Task: estimate the r2SCAN+rVV10 result for a free-standing (001) film of 6 cation layers cut from polar orthorhombic (Pca21) ZrO2 (polar axis c, with 1 × (F⁻ added on the positive face and O replaced by F on the negative face) per 27 Å² cell) (remark: not checked against measurements).
Answer: surface stress along the cell's 5.06 Å edge (positive if tensile) 1.91 N/m, surface stress perpendicular to the cell's 5.06 Å edge (positive if tensile) -0.43 N/m and magnitude of the shear surface stress along the cell's 5.06 Å edge 2.33 N/m

Q: What does PBE0-D3(BJ)//ωB97X-D3(BJ) give for the gas-phase dissociation La(iPrCp) → La + iPrCp (remark: not checked against measurements; a ground state's spin is unsure; an atom's spin-orbit lowering may be too small)?
A: The bond dissociation energy at 0 K is 4.03 eV.

Q: What does r2SCAN meta-GGA give for Feᵢ in alpha-quartz SiO₂ (most stable configuration on the diffusion path) (remark: not checked against measurements)?
A: The relaxation volume (charge +1, Fermi level at the valence band top) is 11.6 Å³ and the relaxation volume (charge +1, Fermi level at the conduction band bottom) is 26.5 Å³.

Q: What does LAK + Boltzmann transport with a constant mean free path give for La₇Ni₁₆ (I-42m, #121) (cell and coordinates from the r²SCAN meta-GGA) (remark: not checked against measurements)?
A: The transverse orbital magnetoresistance Δρ/ρ (averaged over three axes, with field times mean free path at 100 T nm) is 3.9 %, the transverse orbital magnetoresistance Δρ/ρ (averaged over three axes, with field times mean free path at 1000 T nm) is 97 %, the longitudinal orbital magnetoresistance Δρ/ρ (averaged over three axes, with field times mean free path at 100 T nm) is 2.0 % and the longitudinal orbital magnetoresistance Δρ/ρ (averaged over three axes, with field times mean free path at 1000 T nm) is 37 %.

Q: What does DFT-LDA give for single-layer SnSe with the SnS-type structure (at +2% strain along the zigzag axis with the other axis held, in a form with no polar shift, on the polar form's lattice) (remark: not checked against measurements; the polar form is unstable)?
A: The energy relative to the polar form is 0.11 meV per 4-atom cell.

Q: What does r2SCAN+rVV10 give for the band of the twist of GeH2 bonded to two Si (mixed with the wag of GeH2 bonded to two Si; one mode per cell) at the reacting site before the step Cl* + H* → HCl(g) (with one atom from each of two neighbouring top atoms that aren't dimerised (SiH-Cl and GeH-H); each site atom also has an outer H) on Si(001)-(2×1) slab with the remaining surface sites passivated by hydrogen (cell area 2.4 nm²)?
A: The harmonic wavenumber is 574 cm-1 and the harmonic wavenumber with D in place of H is 407 cm-1.

Q: What does r2SCAN+rVV10 give for tetragonal (P42/nmc) Hf0.5Zr0.5O2 with Y on 12.5% of the cation sites and compensating vacancies on 3.12% of the O sites (clamped to the polar phase's (001) plane at -2% biaxial strain, in its own lowest orientation, one quasi-random Hf14Zr14Y4O62 cell)?
A: The density is 8.011 g/cm³ and the effective polar phonon frequency is 256 cm-1.

Q: What does GGA-PBEsol give for hcp Ru (20-21)[1-210] symmetric tilt grain boundary containing Si (A = 0.72 nm² per solute) (remark: only its sign in r2SCAN was checked against measurements)?
A: The Rice-Wang change in the work of separation per solute atom (negative if embrittling) (solute at its most stable site on either fracture surface) is -0.90 eV.

Task: estimate the r2SCAN+rVV10 result for tetragonal (P42/nmc) HfO₂ co-doped with Y on 3.12% and Sc on 3.12% of the cation sites, with compensating vacancies on 1.56% of the O sites (0 GPa, Hf₃₀YScO₆₃ quasirandom supercell, single configuration) (remark: the tetragonal cell is distorted, and is tetragonal only on average).
Answer: mean Born effective charge of Y 3.95 e, mean Born effective charge of Hf 5.21 e, mean Born effective charge of Sc 3.83 e and mean Born effective charge of O -2.60 e

Task: estimate the ωB97M-V//ωB97X-D3(BJ) result for the gas-phase ion-pair formation e⁻ + Hdmpd → CH3CCHC(CH2)CH3⁺ (rearranged) + CH3⁻ + e⁻ (parent molecule: 2,4-dimethyl-1,3-pentadiene) (remark: not checked against measurements).
Answer: thermochemical threshold energy at 0 K 9.83 eV

Task: estimate the DD-PBE0 on HSE06 geometries result for the Nᵢ-Hᵢ complex in monoclinic HfO₂ (P2₁/c, #14) (charge +1, spin 1/2, about C1 symmetry, nucleus: Hf with 7 O at 2.03 to 2.30 Å and 1 N at 2.86 Å, 2.86 Å from the atom with the most spin) (remark: this charge is never the stable one; the isotropic part lacks core polarization).
Answer: isotropic ¹⁷⁷Hf hyperfine coupling a 14.7 MHz and axial ¹⁷⁷Hf hyperfine coupling b (A∥ = a + 2b) 1.51 MHz

Q: What does PBEsol on r2SCAN geometries give for substitutional Al on the W site at the maximum of the generalized stacking fault energy (GSFE) curve for 1/2[11-1] slip on the (112) plane in W (Im-3m, #229) (remark: not checked against measurements)?
A: The segregation energy (on the site nearest the fault plane, negative if bound) is -0.611 eV.